When gaseous Cr(C12H13)2 (C12H13 has SMILES Cc1cc2c(C)ccc(C)[c-]2c1) (from the crystal with space group P21/c, 6 formula units per primitive cell) is calculated with r2SCAN on an unrelaxed geometry taken from a crystal, the E(S = 2) − E(S = 1) is 65 kJ mol⁻¹ and the E(S = 0) − E(S = 1) is 104 kJ mol⁻¹.